AlIr (Pm-3m, no. 221), interstitial aluminum (Al_i)
functional: r²SCAN + transition-state theory with r²SCAN vibrations
remark: this method missed its lab check on diffusion in compounds; a lower path may exist
log10 of the defect diffusion coefficient in cm²/s at 300 °C: -5.8

single Si adatom on the Hf/Si-terminated surface of the FeB-type HfSi(001) slab, ideal cut, lowest-energy termination
functional: r²SCAN + transition-state theory with r²SCAN vibrations
remark: this method missed its lab check on pure metals' adatoms; this ideal face wouldn't be stable in equilibrium
log10 D of the defect itself, not weighted by its concentration, in cm²/s at 300 °C along [010]: -14.3

TiSi (Pnma), Si vacancy
functional: RPBE + transition-state theory with r²SCAN vibrations
remark: the same calculation in r2SCAN missed its lab check on diffusion in compounds
log10 of the defect diffusion coefficient along the a axis in cm²/s at 300 °C: -23.8

the Rh vacancy on Rh/Si-terminated MnP-type RhSi(010), ideal cut
functional: r²SCAN + transition-state theory with r²SCAN vibrations
remark: this method missed its lab check on pure metals' adatoms; a lower path may exist
log10 D_defect (cm²/s) at 300 °C, ⊥ [100]: -24.6
log10 [δ_sD_s (cm³/s)] across [100], 100 °C, stoichiometric compound: -55.3
log10 [δ_sD_s (cm³/s)] across [100], 300 °C, stoichiometric compound: -38.6
log10 [δ_sD_s (cm³/s)] across [100], 400 °C, stoichiometric compound: -34.0

single Si adatom on the Ru/Si-terminated surface of the CsCl-type RuSi(110) slab, ideal cut
functional: RPBE + transition-state theory with r²SCAN vibrations
remark: the same calculation in r2SCAN missed its lab check on pure metals' adatoms
log10 D_defect (cm²/s) at 300 °C, ⊥ [001]: -5.1
log10 [δ_sD_s (cm³/s)] across [001], 100 °C, stoichiometric compound: -17.2
log10 [δ_sD_s (cm³/s)] across [001], 300 °C, stoichiometric compound: -14.8
log10 [δ_sD_s (cm³/s)] across [001], 400 °C, stoichiometric compound: -14.1

Al2Cu (I4/mcm, no. 140), substitutional Cu on the Al sublattice paired with a single Al vacancy
functional: r²SCAN + transition-state theory with r²SCAN vibrations
remark: this method missed its lab check on diffusion in compounds; a lower path may exist
base-10 logarithm of the c-axis defect diffusivity in cm²/s at 300 °C: -8.1

the Pd vacancy on Pd/Si-terminated Fe2P-type Pd2Si(11-21), top atoms shifted to the lowest form found in the cut's own cell
functional: r²SCAN + transition-state theory with r²SCAN vibrations
remark: this method missed its lab check on pure metals' adatoms; the vibrations may not be converged with the k-points; the crystal distorts easily, so it may depend on the cell; may be far off, as the crystal is nearly unstable; the path runs obliquely to this direction
log10 D of the defect itself, not weighted by its concentration, in cm²/s at 300 °C along [11-2]: -11.3
log10 of the mass-transfer surface diffusivity δs·Ds in cm^3/s along [11-2] at 100 °C, stoichiometric composition: -32.5
log10 of the mass-transfer surface diffusivity δs·Ds in cm^3/s along [11-2] at 300 °C, stoichiometric composition: -24.5
log10 of the mass-transfer surface diffusivity δs·Ds in cm^3/s along [11-2] at 400 °C, stoichiometric composition: -22.4

Zr2Si (I4/mcm, no. 140), V_Zr-V_Si divacancy
functional: r²SCAN + transition-state theory with r²SCAN vibrations
remark: this method missed its lab check on diffusion in compounds; its lowest form is 2 × Si vacancy plus Si on Zr's site; uses lower magnetic states in which it wasn't relaxed
base-10 logarithm of the c-axis defect diffusivity in cm²/s at 300 °C: -10.7

V_Si on YSi(010) (CrB prototype, Y termination), ideal cut, lowest-energy termination
functional: r²SCAN + transition-state theory with r²SCAN vibrations
remark: this method missed its lab check on pure metals' adatoms; uses lower magnetic states in which it wasn't relaxed; this ideal face wouldn't be stable in equilibrium
log10 D_defect (cm²/s) at 300 °C, ⊥ [001]: -28.6
log10 [δ_sD_s (cm³/s)] across [001], 100 °C, stoichiometric compound: -72.6
log10 [δ_sD_s (cm³/s)] across [001], 300 °C, stoichiometric compound: -50.2
log10 [δ_sD_s (cm³/s)] across [001], 400 °C, stoichiometric compound: -44.0

Al vacancy on the Al termination of C2/m-phase CuAl(11-1), top atoms shifted to the lowest form found in the cut's own cell, cell with β = 125°
functional: RPBE + transition-state theory with r²SCAN vibrations
remark: the same calculation in r2SCAN missed its lab check on pure metals' adatoms; this form of the face wouldn't be stable in equilibrium; the path runs obliquely to this direction
log10 D of the defect itself, not weighted by its concentration, in cm²/s at 300 °C along [1-10]: -9.4

V_Si on the Si/Ta-terminated (110) surface of CuAl2-type Ta2Si, ideal cut, lowest-energy termination
functional: r²SCAN + transition-state theory with r²SCAN vibrations
remark: this method missed its lab check on pure metals' adatoms; its lowest form is Ta vacancy plus Ta on Si's site; this ideal face wouldn't be stable in equilibrium
log10 D of the defect itself, not weighted by its concentration, in cm²/s at 300 °C along [001]: -9.9
log10 of the mass-transfer surface diffusivity δs·Ds in cm^3/s along [001] at 100 °C, stoichiometric composition: -40.6
log10 of the mass-transfer surface diffusivity δs·Ds in cm^3/s along [001] at 300 °C, stoichiometric composition: -29.9
log10 of the mass-transfer surface diffusivity δs·Ds in cm^3/s along [001] at 400 °C, stoichiometric composition: -26.9

Pt adatom on Al/Pt-terminated fluorite PtAl2(110), ideal cut
functional: PBEsol + transition-state theory with r²SCAN vibrations
remark: the same calculation in r2SCAN missed its lab check on pure metals' adatoms; this ideal face wouldn't be stable in equilibrium
log10 D of the defect itself, not weighted by its concentration, in cm²/s at 300 °C along [-110]: -19.9

Si adatom on Ru/Si-terminated Pnma Ru2Si(010), ideal cut
functional: PBEsol + transition-state theory with r²SCAN vibrations
remark: the same calculation in r2SCAN missed its lab check on pure metals' adatoms; this ideal face wouldn't be stable in equilibrium
log10 D_defect (cm²/s) at 300 °C, ⊥ [100]: -15.3

the Cu vacancy on Al/Cu-terminated D513 Cu2Al3(10-10), ideal cut, lowest-energy termination
functional: PBEsol + transition-state theory with r²SCAN vibrations
remark: the same calculation in r2SCAN missed its lab check on pure metals' adatoms; its lowest form is Cu vacancy plus Al on Cu's site plus Cu on Al's site; this ideal face wouldn't be stable in equilibrium
log10 D_defect (cm²/s) at 300 °C, ⊥ [010]: -11.4

vacant Si site on the Hf/Si-terminated (101) facet of Hf2Si (structure type CuAl2), ideal cut, lowest-energy termination
functional: r²SCAN + transition-state theory with r²SCAN vibrations
remark: this method missed its lab check on pure metals' adatoms; uses lower magnetic states in which it wasn't relaxed; this ideal face wouldn't be stable in equilibrium
log10 D_defect (cm²/s) at 300 °C, ⊥ [-1-11]: -26.9
log10 [δ_sD_s (cm³/s)] across [-1-11], 100 °C, stoichiometric compound: -69.7
log10 [δ_sD_s (cm³/s)] across [-1-11], 300 °C, stoichiometric compound: -48.4
log10 [δ_sD_s (cm³/s)] across [-1-11], 400 °C, stoichiometric compound: -42.5

ScSi (Cmcm, no. 63), interstitial scandium (Sc_i)
functional: PBEsol + transition-state theory with r²SCAN vibrations
remark: the same calculation in r2SCAN missed its lab check on diffusion in compounds
base-10 logarithm of the c-axis defect diffusivity in cm²/s at 300 °C: -9.6